When the reaction Mo(PhMe)2(g) + 14 H2O(g) → Mo(s) + 14 CO(g) + 22 H2(g) is calculated with r2SCAN+rVV10//rev-vdW-DF2 (remark: this method missed its lab check, putting depositions too far uphill), the electronic reaction energy is 25.90 eV, the reaction free energy with each gas at 1 bar (200 °C) is 7.82 eV, the reaction free energy with each gas at 1 bar (300 °C) is 5.04 eV and the reaction free energy with each gas at 1 bar (400 °C) is 2.21 eV. When the reaction Ru(acac)3(g) + 3/2 BH3(g) → Ru(s) + 3/2 BH2OC(CH3)(CHC(CH3)(O))(g) + 3/2 Hacac(g) (Hacac: acetylacetone (enol), acac: acetylacetonate) is calculated with rev-vdW-DF2 (remark: this method missed its lab check, putting depositions too far uphill), the electronic reaction energy is -3.78 eV, the reaction free energy with each gas at 1 bar (200 °C) is -4.16 eV, the reaction free energy with each gas at 1 bar (300 °C) is -4.26 eV and the reaction free energy with each gas at 1 bar (400 °C) is -4.35 eV.